ωB97X-D3(BJ) run on intermediate complex in the ligand exchange HfI4 + BCl3 → HfClI3 + BCl2I in the gas phase, 2S+1 = 1, both reactant-side and product-side bonds present finished: separation of the boron and iodine atoms between which the reaction forms a bond = 2.26 Å, MBO of the B–I bond that forms in the reaction = 0.90